First-principles data

According to HSE06-D3(BJ)//r²SCAN+rVV10 with a ωB97M-V cluster correction, the etch step (*O)2SiF2 + H2(g) → (*O)SiHF2 + *OH (H2 breaking the Si-O back bond) on hydroxylated (0001) surface of α-quartz SiO2 with 9.7 geminal Si-OH groups per nm² (1.44 nm² slab model) (remark: r2SCAN+rVV10 missed its lab check on barriers; a higher saddle may lie on the way; a lower path may exist) has an activation energy from the adsorbed state of 2.65 eV, an ETS (relative to separated reactants) of 2.56 eV and a reverse barrier of 1.56 eV.
According to r²SCAN+rVV10, the reaction O-H* + SiH2(NEt2)2 → O-SiH2(NEt2)* + HNEt2 (first ligand exchange) on Si(100)-2×1 covered by OH and H (one each per dimer), same-side OH arrangement along the dimer row (lateral cell area of 1.18 nm²) (remark: this method missed its lab check on barriers; crowded by its periodic images) has an activation energy from the adsorbed state of 0.29 eV, a TS energy vs. separated reactants of -0.53 eV and an energy barrier of the reverse surface reaction, from adsorbed products of 0.81 eV.